| compound | symmetry | system | functional | remark | result |
|---|---|---|---|---|---|
| rock-salt TiN | - | In on the Ti site | PBEsol | not checked against measurements | defect relaxation volume 6.9 Å^3; formation energy sensitivity to equibiaxial tensile strain in the (001) plane, ∂E_form/∂ε -206 meV/%; formation energy change per unit tensile strain under [100] uniaxial stress -86 meV/% |
| clean Ir(111) | - | C atom (bonded to H, 2 C and Pt) of intact adsorbed Pt(MeCp)Me3, adsorbed at an areal density of 0.98/nm² | RPBE ΔSCF on r2SCAN+rVV10 geometries | not checked against measurements | core-level C 1s binding-energy shift (relative to C bonded to H, 2 C and Pt in gaseous Pt(MeCp)Me3, 1.43, 1.43 and 2.33 Å from its heavy neighbours, after adding the adsorbate-free surface's work function) -0.55 eV |
| the transition state of the gas-phase silylation WF6 + Si2Cl6 → W(SiCl3)F5 + SiCl3F | - | singlet path | ωB97X-D3(BJ) | - | Si-F distance (forming bond) 1.75 Å; Si–F Mayer bond order (forming bond) 0.64 |
| HF2⁻ attack on Si(SiH3)(OH)2-H (a cluster representing silicon) with Si–H cleavage in water | - | 1 M etchant, 3 more waters treated explicitly, associative channel | ωB97M-V/C-PCM//B3LYP-D4 | this method missed its lab check; the change with temperature is unreliable | log₁₀(k_TST/s⁻¹) per bond (80 °C, [etchant] = 1 M) 4.0 |
| shorted parallel-plate capacitor made of (0001)-oriented WZ Al0.67Sc0.33N and (001)-oriented, aluminum-terminated RuAl electrodes | - | 8 cation planes thick, ordered alloy with zigzag chains of the rarer cation, CsCl-type RuAl strained to fit the film, abrupt single-domain model, planes counted from the interface that the polarization points away from | r2SCAN+rVV10 | not checked against measurements; the electrode is strained by up to 5.5% | Bader charge averaged over the cations in cation plane 1 2.21 e; Bader charge averaged over the cations in cation plane 2 2.22 e; Bader charge averaged over the cations in cation plane 3 2.23 e; Bader charge averaged over the cations in cation plane 4 2.23 e; Bader charge averaged over the cations in cation plane 5 2.23 e; Bader charge averaged over the cations in cation plane 6 2.22 e |
| intrinsic SF on (111) in random-alloy ZB ZnSe0.25S0.75 | - | without solute segregation | PBEsol on r2SCAN geometries | the same calculation in r2SCAN missed its lab check | areal fault energy 13.9 mJ/m² |
| polar orthorhombic (Pca21) ZrO2 with Gd on 6.25% of the cation sites and compensating vacancies on 1.56% of the O sites | - | (001) film at -3% biaxial strain, one quasi-random Zr30Gd2O63 cell, single domain, axis 1 the long one and 3 along the polarization as counted from fluorite | r2SCAN+rVV10 | not checked against measurements | elastic stiffness coefficient c44 (Voigt notation) 72 GPa; elastic stiffness coefficient c55 (Voigt notation) 85 GPa; elastic stiffness coefficient c66 (Voigt notation) 129 GPa |
| Ti_n cluster (n = 2) on a 4H-SiC(0001) slab with all top Si atoms singly H-terminated | - | putative ground state, reactive adsorption included | r2SCAN+rVV10 | it reacts with the surface, and a lower structure may well be missing | closest Ti···Ti contact within the cluster 2.46 Å; shortest distance to a surface H atom 1.83 Å; Bader net charge on the supported cluster (positive = electron-deficient) 2.41 e; cluster net spin magnetic moment from Hirshfeld analysis 0.0 μB; E_adh (vs. isolated cluster at its as-adsorbed geometry, positive if bound) 4.58 eV |
| reaction Rh(acac)(CO)* → Rh(acac)* + CO* on Rh(111) | - | acac: acetylacetonate | r2SCAN+rVV10//rev-vdW-DF2 | the same calculation in rev-vdW-DF2 missed its lab check; the slab's lower magnetic state isn't used | activation energy (Ea) relative to the adsorbed reactant state 0.57 eV |
| reaction CH2C* → CH2* + C* on Sc/Si-terminated ScSi(010) (axes c < a < b) | - | - | harmonic transition-state theory on r2SCAN+rVV10//rev-vdW-DF2 | the same calculation in rev-vdW-DF2 missed its lab check on barriers; the program warned about an electronic state | log₁₀ of the forward rate constant kf (s⁻¹) at 200 °C -5.9; log₁₀ of the forward rate constant kf (s⁻¹) at 300 °C -2.5; log₁₀ of the forward rate constant kf (s⁻¹) at 400 °C -0.2; log10 kb (s⁻¹ per site, unit coverages) at 300 °C 5.5 |
| wurtzite GaN | P63mc | Mg on Ga's site next to interstitial F, charge -2, atom: N with 3 Ga at 1.87 to 1.94 Å and 1 Mg at 2.11 Å, 2.1 Å from the defect | r2SCAN | - | QTAIM atomic charge of N in the ground state -1.71 e; shift in the QTAIM atomic charge of N from its value in the defect-free crystal -0.10 e |
| a-In–Ga–Zn–O with cation ratio In:Ga:Zn = 1:3:2 | - | O atom (neighbours Ga at 1.82 Å (which has 4 O), Zn at 1.97 Å (4 O), In at 2.09 Å (5 O)), defect-free, melt-quenched sample 2, broadened by 1 eV, energy scale aligned to the experimental peak of ZnO | LAK with a full core hole on r2SCAN geometries | not checked against measurements; a learned potential made the glass | cross section at the 1st of 3 maxima in the O K-edge NEXAFS spectrum 0.97 Mb; O K-edge absorption cross section at the 2nd of 3 peaks 0.78 Mb; O K-edge absorption cross section at the 3rd of 3 peaks 0.47 Mb |